| crystal | symmetry | system | method | remark | result |
|---|---|---|---|---|---|
| the reaction HBr* → Br* + H* on Si-terminated tetragonal WSi2(112) | - | - | harmonic transition-state theory on r2SCAN+rVV10//rev-vdW-DF2 | the same calculation in rev-vdW-DF2 missed its lab check on barriers | log10 kf(200 °C) in s⁻¹ 12.2; log10 kf(300 °C) in s⁻¹ 12.1; log10 kf(400 °C) in s⁻¹ 12.1; log10 of the site-normalized backward rate constant in s⁻¹ at unit coverages, 300 °C -5.2; log₁₀ of the surface reaction probability per collision from the gas phase at 300 °C -0.2 |
| cassiterite (SnO2) | - | Mn hopping between interstitial positions, path: the lowest for long-range travel along one line, charge +3 | r2SCAN meta-GGA | the supercell may bias an open shell's anisotropy; not checked against measurements | ΔP_min, lowest principal value of the transition-state elastic dipole tensor less the orientational average of the ground-state one (P > 0 for expansion) 0.5 eV; intermediate principal component of the activation elastic dipole, saddle point minus orientation-averaged ground state (positive if it expands the crystal) 2.6 eV; largest principal value of the saddle-point elastic dipole tensor relative to the orientationally averaged ground-state dipole tensor (positive for lattice expansion) 2.6 eV |
| ferroelectric LiTaO3 | R3c, No. 161 | Mg at the Ta position | r2SCAN meta-GGA | this charge state isn't settled | Mg–O nearest-neighbour bond length for charge -3 2.04 Å; Δr(Mg) from the lattice site, q = -3 0.09 Å |
| a-In-Zn-O (cation ratio In:Zn = 1:2) | - | O atom (neighbours Zn at 1.91 Å (which has 3 O), Zn at 1.95 Å (4 O), Zn at 2.00 Å (4 O), Zn at 2.07 Å (5 O); 2.73 Å from the defect) at an O vacancy (charge 0; the missing O was bonded to 1 In and 3 Zn; nearest metals In at 1.9 Å, Zn at 2.0 Å, Zn at 2.5 Å, Zn at 2.6 Å and Zn at 3.3 Å) | r2SCAN meta-GGA | such values missed their lab check; a learned potential made the glass; the structure isn't a minimum in HSE06; includes a lasting rearrangement of the glass | ¹⁷O NMR quadrupolar coupling parameter C_Q 3.20 MHz; EFG tensor asymmetry 0.16 |
| reaction Rh(acac)(CO)2* + O* → Rh(CH3C(O)CHC(CH2)O)(CO)2* + OH* on Rh(111) | - | acac: acetylacetonate | harmonic transition-state theory on optB88-vdW//rev-vdW-DF2 | the same calculation in rev-vdW-DF2 missed its lab check on barriers; the barrier may be too low, as DFT didn't follow the whole path | 200 °C forward rate constant per site at unit coverages, log10(k/s⁻¹) 3.9; 300 °C forward rate constant per site at unit coverages, log10(k/s⁻¹) 5.5; 400 °C forward rate constant per site at unit coverages, log10(k/s⁻¹) 6.5; log10 of the site-normalized backward rate constant in s⁻¹ at unit coverages, 300 °C 4.3 |
| β-SiC | - | interstitial N, dopant-favourable growth limit, μ_N − μ_N(elemental) = -1.79 eV | r2SCAN with HSE06 band edges | a lower state may be missing; an unsure finite-size correction; not checked against measurements | E_f(q = +3, EF = E_VBM) 4.67 eV |
| hydrogenated amorphous carbon (a-C:H) with 36% H (modelled as C96H54) | - | one Cl2 molecule, at one cell's lowest site, centred 1.5 Å from the nearest atom of the undisturbed glass, closest contact Cl to H 2.18 Å | rev-vdW-DF2 on r2SCAN+rVV10 geometries | not checked against measurements; the glass is a bond-switching model; for the intact gas, which may also react with the glass | dissolution energy (referenced to the free gas, negative if favorable) 1.60 eV |
| 4 ML WSe2 with layer sequence (AbA)(BcB)(CaC)(AbA) | - | sites labeled bottom to top, uppercase for anions and lowercase for cations | DFT-LDA | not checked against measurements | lattice constant set equal to that of the freestanding monolayer 3.252 Å; potential step (top vacuum minus bottom vacuum) -198.3 mV; 2D polarization Pz (+z upward, normal to the layers) -1.756 pC/m |
| reaction Pt(CH3)3(Cp)* → Pt(CH3)2(Cp)* + CH3* on Si-terminated PtSi(011) (axes b < a < c) | - | - | rev-vdW-DF2 | this method puts whole depositions too far uphill | reaction energy relative to isolated adsorbed species, without coadsorbate interactions -2.98 eV |
| polar orthorhombic (Pca21) ZrO2 with Nb on 12.5% of the cation sites and compensating vacancies on 3.12% of the cation sites | - | stress-free, one quasi-random Zr27Nb4O64 cell | DFT-LDA | not checked against measurements | a-axis length 5.202 Å; lattice constant b 4.988 Å; c 5.016 Å |
| Hf-site Zn near the a-HfO2/a-InGaZn4O7 interface | - | interface 1, depth 1.0 Å into a-HfO2, 5 oxygen neighbors | HISS | one site in one model; a metastable level in HSE06; the same calculation in HSE06 missed its lab check | (+2/+1) charge transition level above the a-InGaZn4O7 VBM 2.00 eV; (+1/0) charge transition level above the a-InGaZn4O7 VBM 1.62 eV; (-1/-2) charge transition level above the a-InGaZn4O7 VBM 1.91 eV |
| gas-phase dissociative ionization e⁻ + Zr(MeCp)2(OMe) → Zr(MeCp)(OMe) + MeCp⁺ + 2 e⁻ | - | - | r2SCAN-D4//ωB97X-D3(BJ) | not checked against measurements; a ground state's spin is unsure | thermochemical onset at 0 K 12.01 eV |